| crystal | system | functional | remark | E_th (thermochemical, 0 K) [eV] |
|---|---|---|---|---|
| gas-phase dissociative ionization e⁻ + aniline → C6H6N⁺ (SMILES [NH]c1ccccc1) + H + 2 e⁻ | - | PBE0-D3(BJ)//ωB97X-D3(BJ) | - | 11.87 |
| gas-phase dissociative ionization e⁻ + SeH(NHMe) → SeH⁺ + NHMe + 2 e⁻ | - | B2GP-PLYP-D3(BJ)//ωB97X-D3(BJ) | not checked against measurements | 11.87 |
| gas-phase dissociative electron attachment e⁻ + AlCl2(Me-amd) → AlCl(Me-amd) + Cl⁻ | Me-amd: N,N'-dimethylacetamidinato | r2SCAN-D4//ωB97X-D3(BJ) | not checked against measurements | 1.68 |
| dissociative electron attachment to gas-phase CH4 yielding H⁻ and CH3 | - | B2GP-PLYP-D3(BJ)//ωB97X-D3(BJ) | not checked against measurements | 3.85 |
| the gas-phase dissociative ionization e⁻ + GaCl(OH2) → GaCl + H2O⁺ + 2 e⁻ | - | r2SCAN-D4//ωB97X-D3(BJ) | not checked against measurements | 12.68 |
| fragmentation of an isolated ZnF(OH) molecule into ZnF⁻ and OH upon electron attachment | - | r2SCAN-D4//ωB97X-D3(BJ) | not checked against measurements | 2.14 |
| the gas-phase dissociative ionization e⁻ + InMe3(py) → InMe2(py) + CH3⁺ + 2 e⁻ | py: pyridine | r2SCAN-D4//ωB97X-D3(BJ) | not checked against measurements | 12.65 |
| the gas-phase dissociative ionization e⁻ + AsCl2(OEt) → AsCl(OEt) + Cl⁺ + 2 e⁻ | - | PBE0-D3(BJ)//ωB97X-D3(BJ) | not checked against measurements | 16.37 |
| gas-phase dissociative electron attachment e⁻ + PO(OMe)2 → PO(OMe)⁻ + OCH3 | - | B2GP-PLYP-D3(BJ)//ωB97X-D3(BJ) | not checked against measurements | 1.64 |
| fragmentation of an isolated Mo(C4H6)(CO)3 molecule into Mo(C4H6)(CO)2⁻ and CO upon electron attachment | ligand: butadiene | r2SCAN-D4//ωB97X-D3(BJ) | not checked against measurements | 0.60 |
| gas-phase ion-pair formation e⁻ + ZrCp(NH2)3 → ZrCp(NH2)2⁺ + NH2⁻ + e⁻ | - | ωB97M-V//ωB97X-D3(BJ) | not checked against measurements | 8.95 |
| gas-phase dissociative electron attachment e⁻ + Ge(NMe2)2 → Ge(NMe2) + NMe2⁻ | - | r2SCAN-D4//ωB97X-D3(BJ) | not checked against measurements | 2.28 |
| the gas-phase dissociative electron attachment e⁻ + CH3CHF → CH3CF⁻ + H | parent molecule: 1-fluoroethyl radical | PBE0-D3(BJ)//ωB97X-D3(BJ) | not checked against measurements | 3.54 |
| the gas-phase ion-pair formation e⁻ + AlH2Ph → AlHPh⁺ + H⁻ + e⁻ | - | CCSD(T)//ωB97X-D3(BJ) | not checked against measurements | 9.40 |
| gas-phase dissociative ionization e⁻ + GaH(OtBu) → GaH + OtBu⁺ (rearranged) + 2 e⁻ | - | r2SCAN-D4//ωB97X-D3(BJ) | not checked against measurements | 8.45 |
| gas-phase dissociative electron attachment e⁻ + MeOH → OCH3 + H⁻ | parent molecule: methanol | PBE0-D3(BJ)//ωB97X-D3(BJ) | not checked against measurements | 3.61 |
| the gas-phase dissociative ionization e⁻ + AuO → Au + O⁺ + 2 e⁻ | - | B2GP-PLYP-D3(BJ)//ωB97X-D3(BJ) | not checked against measurements; includes a large, rough spin-orbit shift | 15.70 |
| gas-phase dissociative ionization e⁻ + PhCF3 → C7H4F3⁺ (SMILES FC(F)(F)c1[c]cccc1) + H + 2 e⁻ | parent molecule: trifluoromethylbenzene | PBE0-D3(BJ)//ωB97X-D3(BJ) | - | 13.49 |
| gas-phase dissociative ionization e⁻ + Sn(CH2tBu)Cl3 → Sn(CH2tBu)Cl2 + Cl⁺ + 2 e⁻ | - | PBE0-D3(BJ)//ωB97X-D3(BJ) | not checked against measurements | 16.66 |
| the gas-phase dissociative ionization e⁻ + i-Si4H10 → SiH(SiH3)2 + SiH3⁺ + 2 e⁻ | - | CCSD(T)//ωB97X-D3(BJ) | not checked against measurements | 11.24 |
| the gas-phase ion-pair formation e⁻ + BCl(AsH3) → B(AsH3)⁺ + Cl⁻ + e⁻ | - | PBE0-D3(BJ)//ωB97X-D3(BJ) | not checked against measurements; the neutral has a lower form | 8.28 |
| gas-phase ion-pair formation e⁻ + Sn(OEt) → Sn⁻ + OEt⁺ (rearranged) + e⁻ | - | B2GP-PLYP-D3(BJ)//ωB97X-D3(BJ) | not checked against measurements | 8.38 |
| dissociative electron attachment to gas-phase TeI4 yielding I⁻ and TeI3 | - | CCSD(T)//ωB97X-D3(BJ) | not checked against measurements | -1.93 |
| gas-phase dissociative electron attachment e⁻ + GaH(NMe3) → Ga(NMe3) + H⁻ | - | ωB97M-V//ωB97X-D3(BJ) | not checked against measurements | 2.16 |